## SrGe (strontium monogermanide) (P2$_1$2$_1$2$_1$), (102) slab
r²SCAN results
surface formation energy: 0.59 J m-2